Formula; Symmetry; System; Functional; Remark; Result
the transition state for diffusion of O into the Co/Si-terminated CoSi(100) surface; -; the most weakly bound atom of an adsorbed layer of 5.1 O atoms/nm² (4 per cell), with the others left on the surface, between its most stable site up to 2.15 Å deep and that 2.15 to 4.3 Å deep; rev-vdW-DF2; magnetic, but relaxed without spin; "h_O above the clean-surface top atomic plane -2.48 Å; closest oxygen–silicon contact distance 1.67 Å; closest oxygen–cobalt contact distance 1.83 Å; d(O–O) to the nearest other atom of the adlayer 4.18 Å; O Bader charge -1.48 e"
NF3 adsorption on GaN(0001) covered by OH on 0.75 and H2O on 0.25 of the top Ga atoms; -; coverage 0.95 per nm², reacted: split into NOF (with O from the surface, unbound) and 2 × F (on Ga), 2 F-N bonds opened; r2SCAN+rVV10; "not checked against measurements; the slab has an unscreened polarization field; the surface is metastable, as it has a lower form; other products may be lower"; reactive adsorption energy from the gas (negative if exothermic) -4.21 eV
monoclinic ZrO2; P21/c; point defect Tc_Zr, charge +1, spin 1, about C1 symmetry, nucleus: O with 1 Tc at 2.09 Å and 3 Zr at 2.19 to 2.34 Å, 2.09 Å from the atom with the most spin; hybrid DFT (HSE06); -; "smallest-magnitude principal value of the ¹⁷O hyperfine tensor -2.96 MHz; intermediate-magnitude principal value of the ¹⁷O hyperfine tensor 4.20 MHz; principal component of A(¹⁷O) with the largest absolute value -8.27 MHz; core-polarisation term of the isotropic ¹⁷O HFCC 2.26 MHz"
MoF5* dissociation to MoF4* + F* on the (110) face of Si-terminated Mo3Si carrying 5.9 CH3 per nm²; -; in-plane cell area 1.35 nm²; harmonic transition-state theory on rev-vdW-DF2; "this method missed its lab check on clean surfaces' barriers; the surface itself rearranges; the layer rearranges into a higher form than its reference, and a lower one may exist; may be too fast, as any rise to the separated fragments isn't counted; further bonds break past the saddle"; log10 γ (reaction probability per gas-phase collision with the surface, no blocking by the layer, 300 °C) 0.0